DFT results

| Compound | Space group | expt. | Method | Result |
|---|---|---|---|---|
| NiCo2O4 | Imma | - | r2SCAN+U shifted to the HSE06 gap | refractive index na at 589 nm 2.50; refractive index nb at 589 nm 2.58; refractive index at 589 nm for light polarized along c 2.50 |
| lead zirconate | P4mm | PbZrO3 (Pbam): density = 8.3 g/cm³ | r2SCAN | ρ_calc 7.86 g/cm^3 |